Simulation summary

Crystal & Space group & System & Functional & Remark & Result \\
\hline
α-cristobalite SiO2(101) with 4.9 single silanols per nm² & - & reaction O-BCl2* + H2O + H2O → O-BCl(OH)* + HCl + H2O (co-reactant's ligand exchange; following O-H* + BCl3 → O-BCl2* + HCl; the grafted B is bonded to one O of the surface), 1.63 nm² cell & r2SCAN+rVV10 & - & Bader charge of the reacting B atom at the transition state 2.29 e; Bader charge of the reacting Cl atom at the transition state -0.66 e \\
dissociative electron attachment to gas-phase WOF4 yielding WF4⁻ + O & - & - & CCSD(T)//ωB97X-D3(BJ) & not checked against measurements; a large triples correction & thermochemical threshold energy at 0 K 5.08 eV \\
[Ce(SO4)(OH)(H2O)6] in aqueous solution & - & dodecahedral, doublet, ligand bound by 1 sulfuryl O; ligand, in any protonation state: sulfate & B3LYP-D4/C-PCM with no outer waters & - & bond length from Ce to the ligand's sulfuryl O 2.481 Å; bond length from Ce to hydroxide 2.234 Å; shortest bond length from Ce to water 2.620 Å; longest bond length from Ce to water 2.717 Å \\
clean GaAs(110) & - & 1.35 nm² cell & r2SCAN+rVV10 & - & highest occupied level of the slab's upper half (relative to vacuum) -5.17 eV; lowest unoccupied level of the slab's upper half (relative to vacuum) -4.08 eV \\
gas-phase reaction ZnMe(SiCl3) → ZnMe + SiCl3 & - & - & a collision-limit estimate on PBE0-D3(BJ) & not checked against measurements & log10 of an upper bound on the high-pressure rate constant in s⁻¹ (200 °C) -13.3; log10 of an upper bound on the high-pressure rate constant in s⁻¹ (300 °C) -7.8; log10 of an upper bound on the high-pressure rate constant in s⁻¹ (400 °C) -3.9 \\
non-crystalline InGaZnO4 formed by cooling at 270 kelvin per picosecond & - & O atom (of a hydroxyl; neighbours Ga at 1.87 Å (which has 4 O), In at 2.14 Å (6 O); H at 1.022 Å; 1.02 Å from the defect) at interstitial H (charge +1; as a hydroxyl; nearest metals Ga at 2.3 Å, Zn at 2.5 Å, Zn at 2.7 Å, In at 2.8 Å and In at 3.5 Å) & r2SCAN with half a core hole & such values missed their lab check; a learned potential made the glass; includes a lasting rearrangement of the glass & shift of the onset of the O K-edge absorption (relative to the same atom without the defect) 1.52 eV; shift of the centroid of the O K-edge absorption (relative to the same atom without the defect) 1.52 eV \\
3C-silicon carbide & F-43m, #216 & nitrogen in an interstitial position (N_i), neutral, 1 unpaired electron & r2SCAN + T-matrix and Boltzmann transport & this method missed its lab check; leaves out scattering by the defect's spin or reorientation; may not be converged in the phonon mesh & lattice thermal conductivity at 300 K (1e17 defects/cm³) 504 W/(m K); lattice thermal conductivity at 300 K (1e18 defects/cm³) 491 W/(m K); lattice thermal conductivity at 300 K (1e19 defects/cm³) 416 W/(m K); lattice thermal conductivity at 300 K (1e20 defects/cm³) 247 W/(m K); lattice thermal conductivity at 300 K (1e21 defects/cm³) 110 W/(m K) \\
Si(110) covered with adsorbed hydrogen & - & reaction GeCl4(g) + H* → GeCl3* + HCl(g) (exchange with a surface group; the two bonds swap partners) at a surface Si atom, 1.25 nm² cell & transition-state theory on HSE06-D3(BJ)//r2SCAN+rVV10 with a ωB97M-V cluster correction & not checked against measurements & log10 of the rate constant of crossing the barrier in s⁻¹ (from the adsorbed state, 800 °C) 0.8; log10 of the rate constant of crossing the barrier in s⁻¹ (from the adsorbed state, 1000 °C) 2.8 \\
gas-phase reaction Ru(EtCp)(dmpd) + H2O → Ru(dmpd)(OH) + EtCpH & - & dmpd: 2,4-dimethylpentadienyl & PBE0-D3(BJ) & not checked against measurements; the saddle lies below the separated products; the barrier from the reactants' complex may be much higher & activation enthalpy at 298 K (one step, from separated reactants) 163.2 kJ/mol; activation entropy at 298 K and 1 bar (one step, from separated reactants) -153 J/(mol K) \\
reaction Rh(Me-amd)* → Rh(CH3NC(CH3)NCH2)* + H* on Al/Rh-terminated RhAl(110) & - & Me-amd: N,N'-dimethylacetamidinate & r2SCAN+rVV10//rev-vdW-DF2 & the same calculation in rev-vdW-DF2 missed its lab check; the barrier may be too low, as DFT didn't follow the whole path & activation barrier from the adsorbed reactant 0.73 eV \\
Mo(110) surface with a 1/2 ML (2×1) oxygen overlayer in threefold sites & - & surface Mo atom (bonded to 2 O and 10 Mo, and to O and C of the adsorbate; 1.1 Å below the adsorbate-free surface's top heavy atom) beside reacted tricarbonyl(2,3-dimethylbutadiene)ruthenium (split into C8H10O2Ru (on Mo and O) and CO (on Mo)), coverage 0.89 per nm² & PBEsol ΔSCF on r2SCAN+rVV10 geometries & its lab check passed, but had no case like this; other products may be lower & core-level Mo 3d5/2 binding energy (from the Fermi level, calibrated to one measured line) 228.37 eV; core-level Mo 3d5/2 binding-energy shift (relative to the substrate's own line) 0.48 eV \\
CH3N(CH2)NH2 adsorbate on Co(0001) & - & - & rev-vdW-DF2 & this method missed its lab check & formation energy (against CH4(g), NH3(g) and H2(g)) 2.46 eV \\
gaseous ReO(OH) & - & name: hydroxooxorhenium & PBE0-D3(BJ)//ωB97X-D3(BJ) & not checked against measurements & vertical ionization energy 8.37 eV; adiabatic ionization energy 8.31 eV; vertical electron affinity 1.43 eV; adiabatic electron affinity 1.63 eV; anion vertical detachment energy 1.92 eV \\
bare Cu(111) surface versus a methylated amorphous SiO2 surface used to model SiOCH, with 2.8 Si-CH3 and 1.4 OH per nm² & - & initial uptake of bis(ethylcyclopentadienyl)ruthenium after the inhibitor benzotriazole (100 Pa; a full layer wherever it stays), precursor at 10 Pa & transition-state theory on r2SCAN+rVV10 (no better than guessing on published processes) & this method missed its lab check on sticking probabilities; first steps on ideal surfaces, not a film's selectivity; one patch of a glass that a learned potential made; the limits are for a further step that takes 1 s or no time; the slab may have a lower form; this approach missed its lab check on selectivity; uptake on Cu(111) is rough; uptake on SiOCH may be too high & lower limit of log10 of the uptake rate on Cu(111) over that on SiOCH (150 °C) -32.5; upper limit of log10 of the uptake rate on Cu(111) over that on SiOCH (150 °C) -28.6 \\
gas-phase dissociation AlCpH2⁺ → AlH2⁺ + Cp & - & - & ωB97M-V//ωB97X-D3(BJ) & not checked against measurements & dissociation energy at 0 K 2.23 eV \\
displacement of 2 H2O from [Cd(H2O)7]²⁺ by Cl⁻ to yield [CdCl(H2O)5]⁺ in water & - & - & ωB97M-V/SMD//B3LYP-D4 with 12 explicit outer waters plus a DLPNO-CCSD(T) correction found without them & the same calculation in ωB97M-V/SMD missed its lab check; the method's mean absolute error on like measurements is 2.3 log units & log10 of the binding constant at 25 °C 5.6 \\
(110)-oriented germanium with hydrogen surface termination outside the reaction site & - & band of the Ge-H stretch of GeH bonded to three Ge (2 modes per cell) at the reacting site after the step GeH4(g) → GeH3* + H* (at two bonded surface atoms (bare Ge and bare Ge)), 1.4 nm² cell & rev-vdW-DF2 & the product may have lower forms & harmonic wavenumber (intensity-weighted mean) 1950 cm-1 \\
a vacancy of O at the 180° domain wall on (010) in polar orthorhombic (Pca21) Hf0.5Zr0.5O2 & - & with the tetragonal pattern kept and the polar layers in register, cations ordered in planes that alternate along c, charge 0, defect at (0.25, 0.25, 0.25) of the non-polar parent's cell, 4-fold O site, one defect per 53 Å² of wall & r2SCAN+rVV10 & not checked against measurements & binding energy to the wall (positive if they attract) -0.002 eV; size of its energy difference between the two domains 0.026 eV \\
zinc-blende InP & F-43m & interstitial Li, charge +1, no free-carrier scattering, 1e20 defects/cm³, 300 K, relaxation-time approximation & r2SCAN + T-matrix and Boltzmann transport & this method missed its lab check on dopants that give free carriers; the defect's scattering is probably a little low & phonon frequency (below which 50% of the heat is carried) 1.3 THz; phonon mean free path (below which 50% of the heat is carried) 660 nm \\
single Cu adatom on the W(110) surface alloy with 25 at.% Ni in the outermost layer & - & - & PBEsol & not checked against measurements; the added element's arrangement is assumed & hopping diffusion barrier in the easiest direction 0.548 eV \\
La,Ta-codoped polar orthorhombic HfO2 (Pca2₁) with 6.25% La and 6.25% Ta on the cation sites & - & (001) film at 0% biaxial strain, one quasi-random Hf28La2Ta2O64 cell, single domain, axis 1 the long one and 3 along the polarization as counted from fluorite & r²SCAN & not checked against measurements & elastic constant C44 91 GPa; elastic constant C55 82 GPa; elastic constant C66 123 GPa \\
polar orthorhombic (Pca21) HfO2 with Mg on 3.12% of the cation sites and compensating vacancies on 1.56% of the O sites & - & (111) film at -3% biaxial strain, one quasi-random Hf31MgO63 cell, uniform polarization reversal through the tetragonal structure & r2SCAN+rVV10 & - & volume per cation site (at the transition state) 32.71 Å³; computed band gap (at the transition state) 4.4 eV \\
amorphous HfO2 with 6.7 OH per nm² & - & H2O adsorbed on a full inhibitor layer of hexanethiol (bound by HexSH + OH* → C6H13S* + H2O; 4.2 per nm²), 1.19 nm² cell, gas at 10 Pa & transition-state theory on optB88-vdW//r2SCAN+rVV10 & r2SCAN+rVV10 missed its lab check on layers' densities and losses; one patch of a glass that a learned potential made & log10 of the equilibrium fractional coverage by the intact molecule, ignoring reactions (250 °C) -6.0 \\
a-Ga-Zn-O (cation ratio Ga:Zn = 1:5) & - & O atom (neighbours Zn at 1.89 Å (which has 4 O), Zn at 1.89 Å (3 O), Zn at 1.91 Å (4 O); 3.76 Å from the defect) at an O vacancy (charge +1; the missing O was bonded to 4 Zn; nearest metals Zn at 1.6 Å, Zn at 2.1 Å, Zn at 2.7 Å, Zn at 2.7 Å and Ga at 3.2 Å) & r²SCAN & not checked against measurements; a learned potential made the glass; this form is never the stable one in HSE06 & isotropic ¹⁷O hyperfine coupling -25.7 MHz; principal ¹⁷O hyperfine value (smallest in size) -17.7 MHz; principal ¹⁷O hyperfine value (middle in size) -18.2 MHz; principal ¹⁷O hyperfine value (largest in size) -41.1 MHz \\